Simulation summary

Within G₀W₀@PBEsol, Mg6Cd3Tl [P21/m] (start: PBEsol) is found to have a lifetime of electrons at 2 eV by G0W0 from PBEsol of 9.1 fs, an inelastic mean free path of electrons at 2 eV by G0W0 from PBEsol of 8.4 nm, a lifetime of holes at 2 eV by G0W0 from PBEsol of 7.6 fs, an inelastic mean free path of holes at 2 eV by G0W0 from PBEsol of 6.4 nm and an inelastic mean free path of electrons at 5 eV by G0W0 from PBEsol of 1.6 nm. Within G₀W₀@PBEsol, D019 Fe3Sn [P63/mmc] is found to have a lifetime of electrons at 2 eV by G0W0 from PBEsol of 2.5 fs, an inelastic mean free path of electrons at 2 eV by G0W0 from PBEsol of 0.9 nm, an inelastic mean free path of electrons at 5 eV by G0W0 from PBEsol of 1.0 nm, a lifetime of holes at 2 eV by G0W0 from PBEsol of 3.3 fs, an inelastic mean free path of holes at 2 eV by G0W0 from PBEsol of 0.4 nm and a ratio of majority to minority electrons' paths at 2 eV by G0W0 from PBEsol of 11.4. tetragonal Ni2Se [P4/nmm] (start: PBEsol) was studied in G₀W₀@PBEsol, where its lifetime of electrons at 2 eV by G0W0 from PBEsol equals 7.1 fs, its inelastic mean free path of electrons at 2 eV by G0W0 from PBEsol equals 4.5 nm, its lifetime of holes at 2 eV by G0W0 from PBEsol equals 1.2 fs, its inelastic mean free path of holes at 2 eV by G0W0 from PBEsol equals 0.1 nm and its inelastic mean free path of electrons at 5 eV by G0W0 from PBEsol equals 1.2 nm. rhombohedral Ti4CN3 [R-3m] (start: PBEsol) was studied in G₀W₀@PBEsol, where its lifetime of electrons at 2 eV by G0W0 from PBEsol equals 3.8 fs, its inelastic mean free path of electrons at 2 eV by G0W0 from PBEsol equals 0.9 nm, its lifetime of holes at 2 eV by G0W0 from PBEsol equals 12.5 fs, its inelastic mean free path of holes at 2 eV by G0W0 from PBEsol equals 5.8 nm and its inelastic mean free path of electrons at 5 eV by G0W0 from PBEsol equals 0.4 nm. Within G₀W₀@PBEsol, hexagonal SrPdAu4 [P-6m2] (start: PBEsol) is found to have a lifetime of electrons at 2 eV by G0W0 from PBEsol of 7.91 fs, an inelastic mean free path of electrons at 2 eV by G0W0 from PBEsol of 5.9 nm, a lifetime of holes at 2 eV by G0W0 from PBEsol of 14.5 fs, an inelastic mean free path of holes at 2 eV by G0W0 from PBEsol of 2.1 nm and an inelastic mean free path of electrons at 5 eV by G0W0 from PBEsol of 1.1 nm. Within G₀W₀@PBEsol, D019 Fe3Ga (start: PBEsol) is found to have a lifetime of electrons at 2 eV by G0W0 from PBEsol of 3.3 fs, an inelastic mean free path of electrons at 2 eV by G0W0 from PBEsol of 1.2 nm, a lifetime of holes at 2 eV by G0W0 from PBEsol of 2.7 fs, an inelastic mean free path of holes at 2 eV by G0W0 from PBEsol of 0.4 nm, an inelastic mean free path of electrons at 5 eV by G0W0 from PBEsol of 0.9 nm and a ratio of majority to minority electrons' paths at 2 eV by G0W0 from PBEsol of 14.2. Within G₀W₀@PBEsol, τ-Ti3Co20B6 is found to have a lifetime of electrons at 2 eV by G0W0 from PBEsol of 5.2 fs, an inelastic mean free path of electrons at 2 eV by G0W0 from PBEsol of 0.7 nm, an inelastic mean free path of electrons at 5 eV by G0W0 from PBEsol of 0.6 nm, a lifetime of holes at 2 eV by G0W0 from PBEsol of 2.2 fs, an inelastic mean free path of holes at 2 eV by G0W0 from PBEsol of 0.2 nm and a ratio of majority to minority electrons' paths at 2 eV by G0W0 from PBEsol of 2.16. Within G₀W₀@PBEsol, monoclinic CaCu2Sn2 [C2/m] (start: PBEsol) is found to have a lifetime of electrons at 2 eV by G0W0 from PBEsol of 13.1 fs, an inelastic mean free path of electrons at 2 eV by G0W0 from PBEsol of 6.8 nm, a lifetime of holes at 2 eV by G0W0 from PBEsol of 8.6 fs, an inelastic mean free path of holes at 2 eV by G0W0 from PBEsol of 3.3 nm and an inelastic mean free path of electrons at 5 eV by G0W0 from PBEsol of 1.1 nm. Within G₀W₀@PBEsol, B2 NiAl (start: PBEsol) is found to have a lifetime of electrons at 2 eV by G0W0 from PBEsol of 9.5 fs, an inelastic mean free path of electrons at 2 eV by G0W0 from PBEsol of 6.5 nm, a lifetime of holes at 2 eV by G0W0 from PBEsol of 4.9 fs, an inelastic mean free path of holes at 2 eV by G0W0 from PBEsol of 0.86 nm and an inelastic mean free path of electrons at 5 eV by G0W0 from PBEsol of 3.2 nm. monoclinic Pd6Au3In [P21/m] (start: PBEsol) was studied in G₀W₀@PBEsol, where its lifetime of electrons at 2 eV by G0W0 from PBEsol equals 9.0 fs, its inelastic mean free path of electrons at 2 eV by G0W0 from PBEsol equals 8.2 nm, its lifetime of holes at 2 eV by G0W0 from PBEsol equals 2.3 fs, its inelastic mean free path of holes at 2 eV by G0W0 from PBEsol equals 0.4 nm and its inelastic mean free path of electrons at 5 eV by G0W0 from PBEsol equals 1.85 nm. tetragonal ZrRhCu2 [I4/mmm] (start: PBEsol) was studied in G₀W₀@PBEsol, where its lifetime of electrons at 2 eV by G0W0 from PBEsol equals 12.01 fs, its inelastic mean free path of electrons at 2 eV by G0W0 from PBEsol equals 3.0 nm, its lifetime of holes at 2 eV by G0W0 from PBEsol equals 14.6 fs, its inelastic mean free path of holes at 2 eV by G0W0 from PBEsol equals 3.4 nm and its inelastic mean free path of electrons at 5 eV by G0W0 from PBEsol equals 1.1 nm. Within G₀W₀@PBEsol, tetragonal ZrAl3 (start: PBEsol) is found to have a lifetime of electrons at 2 eV by G0W0 from PBEsol of 11.6 fs, an inelastic mean free path of electrons at 2 eV by G0W0 from PBEsol of 5.2 nm, a lifetime of holes at 2 eV by G0W0 from PBEsol of 10.0 fs, an inelastic mean free path of holes at 2 eV by G0W0 from PBEsol of 4.8 nm and an inelastic mean free path of electrons at 5 eV by G0W0 from PBEsol of 0.9 nm. Within G₀W₀@PBEsol, hexagonal ZrFe3 [P63/mmc] is found to have a lifetime of electrons at 2 eV by G0W0 from PBEsol of 3.8 fs, an inelastic mean free path of electrons at 2 eV by G0W0 from PBEsol of 0.5 nm, an inelastic mean free path of electrons at 5 eV by G0W0 from PBEsol of 0.4 nm, a lifetime of holes at 2 eV by G0W0 from PBEsol of 3.5 fs, an inelastic mean free path of holes at 2 eV by G0W0 from PBEsol of 0.4 nm and a ratio of majority to minority electrons' paths at 2 eV by G0W0 from PBEsol of 4.0. Within G₀W₀@PBEsol, D019 YAl3 (start: PBEsol) is found to have a lifetime of electrons at 2 eV by G0W0 from PBEsol of 13.7 fs, an inelastic mean free path of electrons at 2 eV by G0W0 from PBEsol of 7.4 nm, a lifetime of holes at 2 eV by G0W0 from PBEsol of 7.4 fs, an inelastic mean free path of holes at 2 eV by G0W0 from PBEsol of 4.0 nm and an inelastic mean free path of electrons at 5 eV by G0W0 from PBEsol of 1.1 nm. half-Heusler MnNiSb [F-43m] was studied in G₀W₀@PBEsol, where its lifetime of electrons at 2 eV by G0W0 from PBEsol equals 5.1 fs, its inelastic mean free path of electrons at 2 eV by G0W0 from PBEsol equals 2.1 nm, its inelastic mean free path of electrons at 5 eV by G0W0 from PBEsol equals 1.4 nm, its lifetime of holes at 2 eV by G0W0 from PBEsol equals 7.8 fs, its inelastic mean free path of holes at 2 eV by G0W0 from PBEsol equals 1.0 nm and its ratio of majority to minority electrons' paths at 2 eV by G0W0 from PBEsol equals 4.1. cubic LiCo2S4 [Fd-3m] (start: PBEsol) was studied in G₀W₀@PBEsol, where its lifetime of electrons at 2 eV by G0W0 from PBEsol equals 2.2 fs, its inelastic mean free path of electrons at 2 eV by G0W0 from PBEsol equals 0.5 nm, its lifetime of holes at 2 eV by G0W0 from PBEsol equals 1.6 fs, its inelastic mean free path of holes at 2 eV by G0W0 from PBEsol equals 0.4 nm and its inelastic mean free path of electrons at 5 eV by G0W0 from PBEsol equals 2.41 nm. tetragonal Ti4NbIn3 [I4/mmm] (start: PBEsol) was studied in G₀W₀@PBEsol, where its lifetime of electrons at 2 eV by G0W0 from PBEsol equals 3.13 fs, its inelastic mean free path of electrons at 2 eV by G0W0 from PBEsol equals 0.6 nm, its lifetime of holes at 2 eV by G0W0 from PBEsol equals 3.4 fs, its inelastic mean free path of holes at 2 eV by G0W0 from PBEsol equals 1.0 nm and its inelastic mean free path of electrons at 5 eV by G0W0 from PBEsol equals 0.4 nm. Within G₀W₀@PBEsol, Hf2GaSb3 [P-4m2] (start: PBEsol) is found to have a lifetime of electrons at 2 eV by G0W0 from PBEsol of 13.0 fs, an inelastic mean free path of electrons at 2 eV by G0W0 from PBEsol of 5.2 nm, a lifetime of holes at 2 eV by G0W0 from PBEsol of 5.8 fs, an inelastic mean free path of holes at 2 eV by G0W0 from PBEsol of 2.8 nm and an inelastic mean free path of electrons at 5 eV by G0W0 from PBEsol of 0.8 nm. rhombohedral La4ZrN4 [R-3m] (start: PBEsol) was studied in G₀W₀@PBEsol, where its lifetime of electrons at 2 eV by G0W0 from PBEsol equals 5.1 fs, its inelastic mean free path of electrons at 2 eV by G0W0 from PBEsol equals 0.6 nm, its lifetime of holes at 2 eV by G0W0 from PBEsol equals 16.4 fs, its inelastic mean free path of holes at 2 eV by G0W0 from PBEsol equals 1.73 nm and its inelastic mean free path of electrons at 5 eV by G0W0 from PBEsol equals 0.3 nm. cubic FeCo4Al3 [Im-3m] was studied in G₀W₀@PBEsol, where its lifetime of electrons at 2 eV by G0W0 from PBEsol equals 3.9 fs, its inelastic mean free path of electrons at 2 eV by G0W0 from PBEsol equals 2.7 nm, its inelastic mean free path of electrons at 5 eV by G0W0 from PBEsol equals 1.3 nm, its lifetime of holes at 2 eV by G0W0 from PBEsol equals 3.4 fs, its inelastic mean free path of holes at 2 eV by G0W0 from PBEsol equals 0.4 nm and its ratio of majority to minority electrons' paths at 2 eV by G0W0 from PBEsol equals 3.5. tetragonal Ti5Ir3 [P4/mmm] (start: PBEsol) was studied in G₀W₀@PBEsol, where its lifetime of electrons at 2 eV by G0W0 from PBEsol equals 3.8 fs, its inelastic mean free path of electrons at 2 eV by G0W0 from PBEsol equals 1.1 nm, its lifetime of holes at 2 eV by G0W0 from PBEsol equals 6.8 fs, its inelastic mean free path of holes at 2 eV by G0W0 from PBEsol equals 2.7 nm and its inelastic mean free path of electrons at 5 eV by G0W0 from PBEsol equals 0.7 nm. cubic TiTa3C4 [Pm-3m] (start: PBEsol) was studied in G₀W₀@PBEsol, where its lifetime of electrons at 2 eV by G0W0 from PBEsol equals 7.9 fs, its inelastic mean free path of electrons at 2 eV by G0W0 from PBEsol equals 3.4 nm, its lifetime of holes at 2 eV by G0W0 from PBEsol equals 14.8 fs, its inelastic mean free path of holes at 2 eV by G0W0 from PBEsol equals 10.6 nm and its inelastic mean free path of electrons at 5 eV by G0W0 from PBEsol equals 1.4 nm. Within G₀W₀@PBEsol, tetragonal YNi2B2C [I4/mmm] (start: PBEsol) is found to have a lifetime of electrons at 2 eV by G0W0 from PBEsol of 6.9 fs, an inelastic mean free path of electrons at 2 eV by G0W0 from PBEsol of 4.2 nm, a lifetime of holes at 2 eV by G0W0 from PBEsol of 6.0 fs, an inelastic mean free path of holes at 2 eV by G0W0 from PBEsol of 1.09 nm and an inelastic mean free path of electrons at 5 eV by G0W0 from PBEsol of 1.2 nm. Within G₀W₀@PBEsol, rock-salt TiN [Fm-3m] (start: PBEsol) is found to have a lifetime of electrons at 2 eV by G0W0 from PBEsol of 2.9 fs, an inelastic mean free path of electrons at 2 eV by G0W0 from PBEsol of 0.75 nm, a lifetime of holes at 2 eV by G0W0 from PBEsol of 5.7 fs, an inelastic mean free path of holes at 2 eV by G0W0 from PBEsol of 4.4 nm and an inelastic mean free path of electrons at 5 eV by G0W0 from PBEsol of 0.4 nm. tetragonal Fe3Co [P4/mmm] was studied in G₀W₀@PBEsol, where its lifetime of electrons at 2 eV by G0W0 from PBEsol equals 4.4 fs, its inelastic mean free path of electrons at 2 eV by G0W0 from PBEsol equals 1.3 nm, its inelastic mean free path of electrons at 5 eV by G0W0 from PBEsol equals 1.2 nm, its lifetime of holes at 2 eV by G0W0 from PBEsol equals 4.3 fs, its inelastic mean free path of holes at 2 eV by G0W0 from PBEsol equals 0.9 nm and its ratio of majority to minority electrons' paths at 2 eV by G0W0 from PBEsol equals 18.7. Within G₀W₀@PBEsol, Hf5N2 [C2/c] (start: PBEsol) is found to have a lifetime of electrons at 2 eV by G0W0 from PBEsol of 4.6 fs, an inelastic mean free path of electrons at 2 eV by G0W0 from PBEsol of 1.0 nm, a lifetime of holes at 2 eV by G0W0 from PBEsol of 2.5 fs, an inelastic mean free path of holes at 2 eV by G0W0 from PBEsol of 0.53 nm and an inelastic mean free path of electrons at 5 eV by G0W0 from PBEsol of 0.4 nm. TaMo3 [Immm] (start: PBEsol) was studied in G₀W₀@PBEsol, where its lifetime of electrons at 2 eV by G0W0 from PBEsol equals 15.6 fs, its inelastic mean free path of electrons at 2 eV by G0W0 from PBEsol equals 6.0 nm, its lifetime of holes at 2 eV by G0W0 from PBEsol equals 8.4 fs, its inelastic mean free path of holes at 2 eV by G0W0 from PBEsol equals 3.5 nm and its inelastic mean free path of electrons at 5 eV by G0W0 from PBEsol equals 1.2 nm. orthorhombic ZrGeSi [Cmcm] (start: PBEsol) was studied in G₀W₀@PBEsol, where its lifetime of electrons at 2 eV by G0W0 from PBEsol equals 13.1 fs, its inelastic mean free path of electrons at 2 eV by G0W0 from PBEsol equals 7.1 nm, its lifetime of holes at 2 eV by G0W0 from PBEsol equals 17.7 fs, its inelastic mean free path of holes at 2 eV by G0W0 from PBEsol equals 7.4 nm and its inelastic mean free path of electrons at 5 eV by G0W0 from PBEsol equals 1.2 nm. Within G₀W₀@PBEsol, cubic ScHf3N4 [Pm-3m] (start: PBEsol) is found to have a lifetime of electrons at 2 eV by G0W0 from PBEsol of 7.2 fs, an inelastic mean free path of electrons at 2 eV by G0W0 from PBEsol of 6.2 nm, a lifetime of holes at 2 eV by G0W0 from PBEsol of 7.6 fs, an inelastic mean free path of holes at 2 eV by G0W0 from PBEsol of 6.8 nm and an inelastic mean free path of electrons at 5 eV by G0W0 from PBEsol of 1.1 nm. cubic Ti3Ru4Si [Im-3m] (start: PBEsol) was studied in G₀W₀@PBEsol, where its lifetime of electrons at 2 eV by G0W0 from PBEsol equals 10.9 fs, its inelastic mean free path of electrons at 2 eV by G0W0 from PBEsol equals 2.8 nm, its lifetime of holes at 2 eV by G0W0 from PBEsol equals 18.5 fs, its inelastic mean free path of holes at 2 eV by G0W0 from PBEsol equals 5.1 nm and its inelastic mean free path of electrons at 5 eV by G0W0 from PBEsol equals 1.1 nm. FePt8 [I4/mmm] (start: PBEsol) was studied in G₀W₀@PBEsol, where its lifetime of electrons at 2 eV by G0W0 from PBEsol equals 4.2 fs, its inelastic mean free path of electrons at 2 eV by G0W0 from PBEsol equals 4.9 nm, its lifetime of holes at 2 eV by G0W0 from PBEsol equals 3.0 fs, its inelastic mean free path of holes at 2 eV by G0W0 from PBEsol equals 0.9 nm, its inelastic mean free path of electrons at 5 eV by G0W0 from PBEsol equals 1.9 nm and its ratio of majority to minority electrons' paths at 2 eV by G0W0 from PBEsol equals 2.52. monoclinic Ni3Sb2Te2 [Cm] (start: PBEsol) was studied in G₀W₀@PBEsol, where its lifetime of electrons at 2 eV by G0W0 from PBEsol equals 6.4 fs, its inelastic mean free path of electrons at 2 eV by G0W0 from PBEsol equals 4.6 nm, its lifetime of holes at 2 eV by G0W0 from PBEsol equals 4.6 fs, its inelastic mean free path of holes at 2 eV by G0W0 from PBEsol equals 0.4 nm and its inelastic mean free path of electrons at 5 eV by G0W0 from PBEsol equals 2.18 nm.